DFT results

1. amorphous InGaZnO4 of low density (5.24 g/cm³), O atom (bonded to 2 In and 1 Ga at 1.89 to 2.18 Å), defect-free, quenched sample 3: HSE06 on r2SCAN geometries (remark: such values missed their lab check; a learned potential made the glass) ¹⁷O quadrupolar coupling constant C_Q 4.92 MHz
2. gaseous ZrOCl⁻, anion of: chlorooxozirconium: ωB97M-V//ωB97X-D3(BJ) (remark: spin-contaminated) multiplicity of the electronic ground state 1
3. 5-layer stack of BN in Ab Bc Ab Bc Cb stacking, atomic planes listed from the bottom, A/B/C for anions and a/b/c for cations: DFT-LDA (remark: not checked against measurements) mean electrostatic potential at the atomic positions in layer 2 referenced to that in layer 1 (bottom layer counted first) 157.3 mV, mean electrostatic potential at the atomic positions in layer 3 referenced to that in layer 2 (bottom layer counted first) -136.7 mV, mean electrostatic potential at the atomic positions in layer 4 referenced to that in layer 3 (bottom layer counted first) 140.3 mV, mean electrostatic potential at the atomic positions in layer 5 referenced to that in layer 4 (bottom layer counted first) -12.7 mV
4. Si(001)-(2×1) surface terminated with hydrogen except at the reaction site, band of the antisymmetric stretch of H bonded to Ge and Si (one mode per cell) at the reacting site after the step Cl* + H* → HCl(g) (with both atoms from the first of two neighbouring top atoms that aren't dimerised (SiH-Cl and GeH-H); each site atom also has an outer H), in-plane cell area of 2.4 nm²: rev-vdW-DF2 (remark: the product may have lower forms) harmonic wavenumber 1410 1/cm
5. amorphous SiCN:H dielectric whose H atomic fraction is 21% (represented by Si46N32C26H28), one Xe atom, transition state at the bottleneck of one simulation cell, in a ring of 10 Si, 5 C and 5 N atoms, centered 1.66 Å from the nearest atom of the unperturbed glass, shortest contact Xe–H 2.37 Å: r2SCAN+rVV10 (remark: the glass is a bond-switching model; counted from a lower form of the glass) Bader atomic charge Q(Xe) 0.04 e, max. atomic displ. (host atoms) 1.73 angstrom, strain energy stored in the glass 1.35 eV
6. amorphous WO3 with 4.1 × 10¹⁴ OH/cm² (model of W native oxide), reaction O-H* + SiMe3(NMe2) → O-SiMe3* + HNMe2 (SiMe3(NMe2) = (dimethylamino)trimethylsilane), A = 1.46 nm² per cell: rev-vdW-DF2//r2SCAN+rVV10 (remark: not checked against measurements; one patch of a glass that a learned potential made) energy change of reaction from isolated reactants to adsorbed products -0.73 eV, overall energy change of reaction from isolated reactants to isolated products -0.67 eV, reaction energy for desorption of the gaseous product 0.05 eV
7. gas-phase dissociative electron attachment e⁻ + Si(OH)(OEt)2 → Si(OEt)2⁻ + OH: r2SCAN-D4//ωB97X-D3(BJ) (remark: not checked against measurements) thermochemical reaction threshold ΔE(0 K) 3.57 eV
8. S diffusion within the Σ5 symmetric tilt grain boundary with (210) boundary plane and [001] tilt axis in fcc Ag: RPBE (remark: the same calculation in r2SCAN missed its lab check) energy penalty for substitutional occupancy by S relative to its most stable state there 0.00 eV, excess energy of interstitial or interstitialcy S over the most favorable S state there 0.16 eV
9. gas-phase reaction MoH5 → MoH4 + H: PBE0-D3(BJ) (remark: not checked against measurements) bond dissociation enthalpy at 298 K 202.9 kJ mol⁻¹, molar reaction entropy Δ_rS_m at 298 K and 1 bar 94 J/(mol K)
10. ZnF2 adsorbed on Mo(110): RPBE//rev-vdW-DF2 (remark: the same calculation in rev-vdW-DF2 missed its lab check; an adsorbate has partly split; some starts fell apart, so it may be short-lived) adsorption energy ΔE_ads (exothermic negative) -1.88 eV, E_form (ref. Zn(s), HF(g), H2(g)) -1.72 eV
11. otherwise clean Si(001)-2×1, with one C atom in the nearest like top site that isn't bonded to the site, reaction H* + H* → H2(g) (recombinative desorption) at neighbouring atoms of two dimers in one row (Si-H and Si-H), 2.36 nm² cell: RPBE//r2SCAN+rVV10 (remark: not checked against measurements; a bare dimer is flat rather than buckled in some state; a state with two lone dangling bonds may have a lower, spin-polarized form; includes a rearrangement after desorption) energy cost of desorbing the gaseous product from the surface -0.45 eV
12. CN/ZrSi2(021) adlayer (Si-terminated substrate, axes c < a < b), in-plane cell area 0.92 nm²: RPBE//rev-vdW-DF2 (remark: not checked against measurements) adsorbate formation energy, averaged over all adsorbates at 1.1/nm², with respect to CH4(g), NH3(g) and H2(g) 2.36 eV, adsorbate formation energy, averaged over all adsorbates at 3.3/nm², with respect to CH4(g), NH3(g) and H2(g) 2.41 eV
13. gas-phase protolysis Si(CH3)3(N(CH3)2) + HCOOH → Si(CH3)3(OCHO) + HN(CH3)2: ωB97X-D3(BJ) reaction entropy change ΔS at 298 K and a pressure of 1 bar 0.7 J/(mol K), zero-point energy correction to the reaction enthalpy 1.9 kJ mol⁻¹
14. In–N bond cleavage in In(OH)F(H2O)-NHIn(OH)2(H2O) (a cluster model of InN) by HF2⁻ in aqueous solution, microsolvated by 3 additional H2O, etchant at 1 M, associative route (new group binds the metal first), not the lowest identified: ωB97M-V/SMD//B3LYP-D4 (remark: this method missed its lab check; the metal has fewer neighbors than in many solids, so may react far more easily than its film; the metal may hold too few waters; ωB97M-V's barriers on metals are below measured ones; forms with a further bridge, which can be much lower, were left out) ΔG‡ at 25 °C (maximum rise in G from the reactants or any prior minimum) 79.1 kJ mol⁻¹
15. gas-phase dissociation InH2(NMe3)⁺ → InH2⁺ + NMe3: ωB97M-V//ωB97X-D3(BJ) (remark: not checked against measurements) ΔE of dissociation at 0 K 2.03 eV
16. TiN [Fm-3m], point defect Zn_{Ti}, rich limits from the elemental reference phases or the onset of spontaneous vacancy formation, neglecting secondary compound phases: RPBE on r2SCAN geometries (remark: not checked against measurements) Zn impurity formation energy in the Ti-rich limit, referenced to bulk Zn 2.91 eV, Zn impurity formation energy in the N-rich limit, referenced to bulk Zn 1.14 eV
17. Cl-Si(100) (2×1, singly terminated dimer atoms) relative to a-SiO2 at a surface OH coverage of 4.1 nm⁻², initial uptake of GeCl4 with no inhibitor, precursor partial pressure 10 Pa: transition-state theory on optB88-vdW//r2SCAN+rVV10 (no better than guessing on published processes) (remark: r2SCAN+rVV10 missed its lab check on sticking probabilities; first steps on ideal surfaces, not a film's selectivity; one patch of a glass that a learned potential made; the limits are for a further step that takes 1 s or no time; the reference surface relaxed to a lower form; the slab has a lower form; this approach missed its lab check on selectivity; uptake on Cl-terminated Si may be too high; uptake on SiO2 may be too high) decadic logarithm of the rate of uptake on Cl-terminated Si normalised to that on SiO2 (lower bound, 400 °C) -17.7, decadic logarithm of the rate of uptake on Cl-terminated Si normalised to that on SiO2 (lower bound, 500 °C) -17.0, decadic logarithm of the rate of uptake on Cl-terminated Si normalised to that on SiO2 (lower bound, 600 °C) -16.5, upper-bound log10 relative uptake rate on Cl-passivated Si with respect to SiO2 at 400 °C -8.1, upper-bound log10 relative uptake rate on Cl-passivated Si with respect to SiO2 at 500 °C -7.0, upper-bound log10 relative uptake rate on Cl-passivated Si with respect to SiO2 at 600 °C -6.1
18. organosilicate glass (SiCOH) with CH2 as a quarter of its bridges (modelled as Si32C16O48H32), one H2 molecule: r2SCAN+rVV10 (remark: not checked against measurements; the glass is a bond-switching model; in some cells the top is approximate, as no saddle converged) energy barrier for permeation from the gas phase to the highest saddle point on the most favourable path through the glass, median across 5 simulation cells 0.23 eV, activation energy for permeation with ZPE correction (peak of the most favourable route through the glass, measured from the free gas, median across 5 cells) 0.32 eV, energy barrier for diffusion along the easiest path through the glass (highest point minus lowest-energy site, median of 5 supercells) 0.35 eV, zero-point-corrected migration barrier (maximum along the most favorable pathway through the glass, referenced to the deepest site, median of 5 simulation cells) 0.39 eV
19. amorphous SiCN:H dielectric whose H atomic fraction is 39% (represented by Si36N22C28H54), one NH3 molecule, guest in the most stable position of one cell, its centre 2.51 Å from the nearest atom of the empty glass, nearest guest–host pair H–H at 2.26 Å: r2SCAN on r2SCAN+rVV10 geometries (remark: not checked against measurements; the glass is a bond-switching model) binding energy of the dissolved species in the host (free gas as zero, negative if bound) -0.29 eV
20. a-Ga2O3 with interstitial H, charge +1, hydroxyl O bonded to Ga at 1.90 and 2.10 Å, next O at 2.39 Å from H: r²SCAN (remark: a learned potential made the glass; this method's wavenumbers just missed their lab check) O-H stretching frequency in the harmonic approximation 3622 1/cm, O-H bond length 0.973 angstrom, net atomic charge of H from Bader analysis 0.60 e
21. gaseous Ni(CO)2, name: dicarbonylnickel: B2GP-PLYP-D3(BJ)//ωB97X-D3(BJ) (remark: this method's mean absolute error is over its lab check's limit; the double hybrid and the other functionals disagree) adiabatic ionisation potential (AIP) 8.99 eV
22. SiO2 on relaxed Si0.75Ge0.25(001), model's 62 Si atoms bonded to three Si and one Ge in the Si0.75Ge0.25 in a stack: PBEsol on HSE06 geometries (remark: atoms' shifts narrowly missed their lab check; one small model of the interface; the alloy is an ordered stand-in; the frozen core made Si's shifts 12% too large in test molecules) average initial-state silicon 2p core-level binding energy shift with respect to the mean line position within the Si0.75Ge0.25 -0.01 eV, minimum Si 2p binding-energy shift in the initial-state approximation, referenced to the mean line inside the Si0.75Ge0.25 -0.26 eV, maximum Si 2p BE shift in the initial-state approximation, referenced to the mean BE inside the Si0.75Ge0.25 0.19 eV
23. hydroxylated anatase TiO2(001), with 4.7 terminal OH per nm², etch step *Ti + *OH + HBr(g) → *Ti-Br + H2O(g) (HBr turning OH into H2O), 1.28 nm² cell: r2SCAN+rVV10 (remark: not checked against measurements; a barrierless path may exist; a higher saddle may lie on the way; the saddle covers only a later part of the step; the saddle covers only part of the step) energy barrier of the back reaction from the adsorbed products 0.41 eV
24. N solute at the fcc Cu Σ3 (112)[1-10] STGB, interstitial occupancy, solute areal density of 6.39×10¹⁴ cm⁻²: r2SCAN + Landauer transport (remark: this method missed its lab check on pure metals' clean boundaries; the solute changed the boundary's structure; may not be converged) excess specific resistance relative to the clean boundary 0.709 fΩ m², resistance–area product (RA) 0.814 fΩ m², 1 − T̄ (T̄ = mean electron transmission probability) 47.9 %, specific Landauer conductance (per unit area) 0.5882 ×10¹⁵ S/m²
25. an isolated pair of neutral P and Sb atoms, lowest electronic state found, relative to the separate atoms: scalar-relativistic CCSD(T) (remark: not checked against measurements) energy relative to the separated atoms at R = 2.2 Å -3.387 eV
26. gas-phase reaction IrCp(CO)(NH3) → IrCp(CO) + NH3: a collision-limit estimate on r2SCAN-D4//PBE0-D3(BJ) (remark: not checked against measurements; a ground state's spin is unsure) log10 of the upper-bound first-order rate constant (s⁻¹) in the high-pressure limit at 200 °C 3.2, log10 of the upper-bound first-order rate constant (s⁻¹) in the high-pressure limit at 300 °C 5.8, log10 of the upper-bound first-order rate constant (s⁻¹) in the high-pressure limit at 400 °C 7.7
27. gas-phase oxidative addition MoHCp(CO)2 + NH3 → MoH2(NH2)Cp(CO)2: PW6B95-D3(BJ)//ωB97X-D3(BJ) (remark: the same calculation in ωB97M-V missed its lab check on activation energies) ΔH‡(298 K) relative to separated reactants on the singlet surface 28.1 kJ mol⁻¹
28. amorphous indium gallium zinc oxide with an atomic ratio of In:Ga:Zn = 4:2:3, In atom (bonded to 6 O; 3.75 Å from the defect) at interstitial H (charge -1; as H on metal; nearest metals Zn at 1.6 Å, In at 1.9 Å, In at 2.4 Å, In at 3.1 Å and In at 3.2 Å): HSE06 on r2SCAN geometries (remark: such values missed their lab check, which had only other elements; a learned potential made the glass; usually not the lowest form at this charge; includes a lasting rearrangement of the glass) indium-115 quadrupolar coupling C_Q -198 MHz
29. the reactant complex of the gas-phase oxidative addition Ir(MeCp) + CH3OH → IrH(CH3O)(MeCp), triplet: ωB97X-D3(BJ) O-H bond length (bond that breaks during the reaction) 0.96 angstrom, Mayer bond order of the O–H bond broken in the reaction 0.95, Ir-O bond distance (bond that forms during the reaction) 2.16 angstrom, MBO of the Ir–O bond that forms in the reaction 0.31, Ir-H bond distance (bond that forms during the reaction) 2.63 angstrom, MBO of the Ir–H bond that forms in the reaction 0.00
30. monoclinic HfO2 [P21/c], Si on O's site, on the 4e site with 3 Hf + 1 O neighbours at a mean 2.19 Å: HSE (remark: an unsure finite-size correction; the host's gap may be too narrow) (6+/4+) CTL above the VBM 2.64 eV, (6+/4+) CTL below the CBM 3.04 eV
31. alpha-cristobalite SiO2 (101) surface carrying 4.9 × 10¹⁴ single silanols/cm², band of the antisymmetric deformation of CH3 bonded to N (mixed with the antisymmetric deformation of CH3 bonded to C; scissor of CH2 bonded to C and N; 7 modes per cell) at the reacting site after the step O-H* + Hf(NEtMe)4 → O-Hf(NEtMe)3* + HNEtMe, in-plane cell area of 1.6 nm²: rev-vdW-DF2 (remark: such values missed their lab check in r2SCAN+rVV10; the product may have lower forms) mean harmonic wavenumber weighted by IR intensity 1438 1/cm
32. aqueous cleavage of the Ge-S bond of Ge(OH)3-SGeH3 (a cluster model of sulfur-passivated germanium) by acid hydrolysis with H3O⁺, associative alternative to the lowest reaction path identified, at 1 M etchant with 3 more explicit waters: PBE0-D3(BJ)/SMD//B3LYP-D4 (remark: this method missed its lab check; probably too high, as the hydronium must stay beside the bond) ΔG‡ at 25 °C (maximum rise in G from the reactants or any prior minimum) 100.0 kJ mol⁻¹